| Crystal | Symmetry | System | Theory | Result |
|---|---|---|---|---|
| Pd₂AuTe₆ | P-31m | neutral H interstitial defect (Hᵢ), 27-atom supercell, elemental reference states | PET-OMAD-S (machine-learned potential) | formation energy E_f 0.71 eV |
| TaRh₂Ni | P4/mmm | neutral Rh vacancy (V_Rh), 32-atom supercell | DFT-r2SCAN | mean outward relaxation of the nearest neighbours around the defect -0.038 angstrom; maximum change in position of a host atom 0.083 angstrom |